DFT results

PBEsol ΔSCF on r2SCAN+rVV10 geometries predicts that a surface Ir atom (bonded to O and 9 Ir, and to Zn of the adsorbate; 1.2 Å below the adsorbate-free surface's top heavy atom; one of 3 alike) beside reacted ZnMe2 (split into CH3Zn (on Ir) and CH3 (on Ir)) on Ir(111) surface with a 1/4 ML (2×2) oxygen overlayer in fcc hollow sites (coverage 0.98 per nm²) (remark: its lab check passed, but had no case like this; other products may be lower) has a core-level Ir 4f7/2 binding energy (from the Fermi level, calibrated to one measured line) of 60.65 eV and a core-level Ir 4f7/2 binding-energy shift (relative to the substrate's own line) of -0.15 eV.